First-principles data

- a-SiO2 (4.1 F/nm²), etch step (*O)2SiF2 + CF4(g) → (*O)SiF3 + *OCF3 (CF4 breaking the Si-O back bond; once the site has reacted with 1 HF), 1.45 nm² slab cell, reaction at the Si with starting bonds of 1.56 and 1.57 Å to F and 1.60 and 1.60 Å to O, of which the 1.60 Å one is cleaved: transition-state theory on HSE06-D3(BJ)//r2SCAN+rVV10 with a CCSD(T) cluster correction (remark: r2SCAN+rVV10 missed its lab check on barriers; one patch of a glass that a learned potential made; one site of one small amorphous model; the surface is metastable, as it has a lower form) log₁₀ of the barrier-crossing rate (s⁻¹ per free site) from the gas phase at 25 °C and 1 Torr -55.3, log₁₀ of the barrier-crossing rate (s⁻¹ per free site) from the gas phase at 250 °C and 1 Torr -30.8, log₁₀ of the barrier-crossing rate (s⁻¹ per free site) from the gas phase at 600 °C and 1 Torr -17.6, log10(k/s⁻¹) for barrier crossing from the adsorbed state at 25 °C -47.5, log10(k/s⁻¹) for barrier crossing from the adsorbed state at 250 °C -22.1
- bare germanium (001) wafer surface, 2×1 reconstructed, reaction SiH3CH3(g) → SiH3* + CH3* (dissociative adsorption; the two halves go to neighbouring atoms of two dimers in one row) at whichever two nearby dimer atoms give the lowest path (bare Ge and bare Ge), periodic surface cell, 2.56 nm²: transition-state theory on HSE06-D3(BJ)//r2SCAN+rVV10 (remark: r2SCAN+rVV10 missed its lab check on barriers; a lower path may exist) log10 r (r in s⁻¹ per free site), from the gas phase at 1 Torr and 300 °C -6.3, log10 r (r in s⁻¹ per free site), from the gas phase at 1 Torr and 400 °C -5.2, log10 r (r in s⁻¹ per free site), from the gas phase at 1 Torr and 500 °C -4.3, log10(k/s⁻¹) from the adsorbed state at 300 °C -0.6, log10(k/s⁻¹) from the adsorbed state at 400 °C 1.2, log10(k/s⁻¹) from the adsorbed state at 500 °C 2.6